| Crystal | Symmetry | System | Functional | Remark | Result |
|---|---|---|---|---|---|
| PbZrO3 | Pbam | S on O's site, on the 4f site with 2 Zr neighbours at a mean 2.05 Å | r2SCAN with HSE06 band edges | an unsure finite-size correction; a lower state may be missing; such peaks were too low in GaN | vertical emission energy for radiative electron capture by the +6 state 1.60 eV |
| Zn4SeS3 | P-43m | Fe on Zn's site, an ordered alloy | r2SCAN with HSE06 band edges | such peaks were too low in GaN; this method missed its lab check on levels | vertical emission energy for radiative electron capture by the +1 state 1.80 eV |
| ordered Mg0.5Zn0.5O | Pmc21 | ruthenium dopant on a magnesium site, ordered phase of the alloy | r2SCAN with HSE06 band edges | such peaks were too low in GaN | free-to-bound emission peak (radiative hole capture, initial q = 0) 1.94 eV |
| GaAlSb2 | P-4m2 | P on Ga's site, an ordered alloy | r2SCAN+rVV10 with HSE06 band edges | such peaks were too low in GaN | free-to-bound emission peak (radiative hole capture, initial q = 0) 0.53 eV |
| hafnon (HfSiO4) | - | cobalt interstitial defect | r2SCAN with HSE06 band edges | a lower state may be missing; such peaks were too low in GaN | vertical emission energy for radiative electron capture by the +2 state 3.33 eV |
| ZnSe | - | bismuth dopant on a zinc site | r2SCAN with HSE06 band edges + a polaron self-interaction correction | such peaks were too low in GaN | free-to-bound emission peak (radiative hole capture, initial q = 0) 1.35 eV |
| ordered Mg0.125Zn0.875Se | F-43m | hafnium dopant on a magnesium site, ordered phase of the alloy | r2SCAN with HSE06 band edges + a polaron self-interaction correction | such peaks were too low in GaN | free-to-bound emission peak (radiative hole capture, initial q = +1) 1.53 eV |
| InAl3P4 | P-43m | interstitial N, an ordered alloy | r2SCAN with HSE06 band edges | a lower state may be missing; such peaks were too low in GaN | free-to-bound emission peak (radiative hole capture, initial q = -1) 0.87 eV |
| Al7BN8 | Cm | interstitial As, an ordered alloy | r2SCAN with HSE06 band edges | a lower state may be missing; an unsure finite-size correction; such peaks were too low in GaN | vertical emission energy for radiative electron capture by the +3 state 1.25 eV |
| HfZrO4 | P-1 | Li on Zr's site, an ordered alloy | r2SCAN with HSE06 band edges + a polaron self-interaction correction | an unsure finite-size correction; a charge may not be stable; such peaks were too low in GaN | vertical emission energy for radiative electron capture by the -2 state 2.52 eV |
| ferroelectric LiNbO3 | - | gold dopant on a lithium site | r2SCAN with HSE06 band edges | such peaks were too low in GaN | free-to-bound emission peak (radiative hole capture, initial q = +1) 1.42 eV |
| MgZnSe2 | P-4m2 | As on Zn's site, an ordered alloy | r2SCAN+rVV10 with HSE06 band edges | such peaks were too low in GaN | free-to-bound emission peak (radiative hole capture, initial q = 0) 0.94 eV |
| 2H-MoTe2 | P63/mmc | lithium dopant on a molybdenum site | r2SCAN+rVV10 with HSE06 band edges | such peaks were too low in GaN | vertical emission energy for radiative electron capture by the 0 state 0.64 eV |
| cubic Sc2O3 | - | platinum dopant on a scandium site, Wyckoff position 24d, coordinated by 6 O at an average distance of 2.12 Å | r2SCAN with HSE06 band edges | a charge may not be stable; such peaks were too low in GaN | free-to-bound emission peak (radiative hole capture, initial q = -1) 1.85 eV |
| cristobalite-like GeSe2 | I-42d | copper dopant on a germanium site | r2SCAN+rVV10 with HSE06 band edges | such peaks were too low in GaN; this method missed its lab check on levels | free-to-bound emission peak (radiative hole capture, initial q = -2) 1.09 eV |
| Pb2ZrTiO6 | R3m | cobalt interstitial defect | r2SCAN with HSE06 band edges | a lower state may be missing; such peaks were too low in GaN | free-to-bound emission peak (radiative hole capture, initial q = +1) 1.17 eV |
| ordered Sc0.125Al0.875N | Cm | selenium dopant on a nitrogen site, chemically ordered alloy, 2a site, 4 Al neighbors, mean bond length 1.94 Å | r2SCAN with HSE06 band edges + a polaron self-interaction correction | such peaks were too low in GaN; this method missed its lab check on levels | free-to-bound emission peak (radiative hole capture, initial q = 0) 4.21 eV |
| InAlP2 | P-4m2 | interstitial Pt | r2SCAN with HSE06 band edges | a lower state may be missing; such peaks were too low in GaN | vertical emission energy for radiative electron capture by the +1 state 1.36 eV |
| C-type La2O3 | - | tin dopant on a lanthanum site, 8a site, CN = 6 (O), d_avg = 2.45 Å | r2SCAN with HSE06 band edges | such peaks were too low in GaN; this method missed its lab check on levels | free-to-bound emission peak (radiative hole capture, initial q = -3) 3.63 eV |
| luzonite Ga3AlAs4 | P-43m | Mo on Ga's site, an ordered alloy | r2SCAN with HSE06 band edges | such peaks were too low in GaN | free-to-bound emission peak (radiative hole capture, initial q = 0) 0.85 eV |
| B-Nb2O5 | C2/c | argon interstitial defect | r2SCAN with HSE06 band edges | a lower state may be missing; the carriers may be the host's own; the guest may have taken a host atom's site; such peaks were too low in GaN | vertical emission energy for radiative electron capture by the +3 state 1.50 eV |
| ordered Mg0.25Zn0.75Se | P-43m | rhodium dopant on a zinc site, ordered phase of the alloy | r2SCAN with HSE06 band edges | such peaks were too low in GaN | vertical emission energy for radiative electron capture by the +1 state 1.70 eV |
| ordered In0.25Al0.75As | P-43m | copper dopant on an indium site, ordered phase of the alloy | r2SCAN with HSE06 band edges + a polaron self-interaction correction | such peaks were too low in GaN; this method missed its lab check on levels | vertical emission energy for radiative electron capture by the -1 state 0.77 eV |